First-principles data

Crystal  Symmetry  Case  Theory  Remark  Result  measured
NiRh3  Cmcm, No. 63  -  r2SCAN  -  bulk modulus 246 GPa  -
Ni2SiAs  P2_1/m, No. 11  -  r2SCAN  -  bulk modulus 151 GPa  -
HgCd3Te4  P-43m, No. 215  -  evGW0 from r2SCAN  -  least direct gap by evGW0 1.29 eV  Cd0.75Hg0.25Te (alloy, F-43m): optical gap = 1.03 eV (film, electrodeposited, annealed at 300 C, optical absorption)
ZnGaPS  Pmm2, No. 25  -  r2SCAN  -  bulk modulus 82 GPa  -
LiTlBaMgMoO4(PO4)2  P-3, No. 147  -  r2SCAN+rVV10  -  shear modulus 33 GPa; Young's modulus 84 GPa  -
BaLa2O4  R3m  -  HSE06  -  formation energy -3.21 eV/atom  -
Cd15Ga16SnO16N16  P1, No. 1  -  HSE06  -  theoretical band gap 1.13 eV  -
PbSn3O8  Cmmm  -  QSGW  -  least direct gap by QSGW 3.64 eV  -
CdGeN2  Pna2_1, No. 33  -  r2SCAN  -  volume 13.2 Å³/atom  -
CaY2O4  Cmcm  -  PBEsol  -  formation energy -3.41 eV/atom  -
GeSi5C6  P-4m2  -  HSE06  -  theoretical band gap 2.21 eV  -
K2NaSr2GaAs2Te2  Ibam, No. 72  -  r2SCAN  -  volume 32.3 Å³/atom  -
Sr2Zr7O16  R-3  -  r2SCAN  -  magnetic moment 0.00 μB/atom  -
Li2PbCd13Se16  I-42m, No. 121  -  r2SCAN  -  volume 28.5 Å³/atom  -
Nb10S16F3  R3m, No. 160  -  r2SCAN+rVV10  -  density 4.51 g/cm³; cohesive energy 5.66 eV/atom; states at Fermi level 0.199 per eV per atom  -
AgAuSc2O4  P-6m2, No. 187  -  r2SCAN  -  bulk modulus 143 GPa  -
BaCu5Si3  Cmcm, No. 63  (021) slab  r2SCAN  perhaps lowered by a distortion  surface energy 1.07 J/m2  -
Mg3Ga6As8  P3m1, No. 156  -  r2SCAN  -  volume 22.5 Å³/atom  -
Ni29Al5P5  P4mm, No. 99  -  r2SCAN  -  density 7.61 g/cm³; energy above competing phases 15 meV/atom; cohesive energy 4.82 eV/atom; states at Fermi level 0.37 per eV per atom  -
Sn3(SO4)2(SeO4)4  P-1, No. 2  (001) slab  HSE06, as a correction to r2SCAN+rVV10  -  ionisation energy by HSE06 10.52 eV; electron affinity by HSE06 at the most stable face 6.25 eV  -
Ba2CaPoO6  Fm-3m  no spin  r2SCANh  -  theoretical band gap 3.29 eV  -
Cu8Pt3IrTe7I8  Cm  -  r2SCAN  -  formation energy -0.22 eV/atom  -
PtGa15RhSn7O40  P1, No. 1  -  r2SCANh  -  volume 11.9 Å³/atom  -
Ca3PbS4  P21/m  P on S's site  the study of a defect (r2SCAN, against HSE06's band edges, with one trapped carrier's self-interaction removed)  -  defect's formation energy in mid-gap, under the growth that favours it 0.66 eV  -
Na2Si2O5  I-4, No. 82  -  r2SCAN  -  formation energy -2.67 eV/atom  Na2Si2O5 (phase not stated): formation enthalpy = -589.8 kcal/mol
CdIn2Zr2S8  Imm2, No. 44  -  r2SCAN+rVV10  -  magnetic moment 0.00 μB/atom  -
CsCuMgAl4Ge4S12  I-4, No. 82  -  r2SCAN+rVV10  -  volume 22.9 Å³/atom  -
La2Cu2O5  Pbam, No. 55  -  r2SCAN+U  -  largest atomic moment 0.59 μB; magnetisation 0.00 T; lead of parallel spins over the best other order -161 meV per magnetic atom  -
tetragonal TlS  I4/mcm, No. 140  -  r2SCAN+rVV10  -  mean surface energy of the equilibrium shape 0.39 J/m²; share of the equilibrium shape on its main form of face 34 %; flatness of the equilibrium shape 1; elongation of the equilibrium shape 1.64; sphericity of the equilibrium shape 0.93; formation energy of a 5 nm particle -0.249 eV per atom  -
Ca7Cu8NiO16  Amm2, No. 38  -  r2SCAN+U  -  shear modulus 48 GPa; Young's modulus 127 GPa  -
CuBS2  Pna2_1, No. 33  -  r2SCAN  -  shear modulus 67 GPa; Young's modulus 170 GPa  -
Sr8Mn7VSe8O48  P312, No. 149  -  r2SCAN+U  -  bulk modulus 117 GPa  -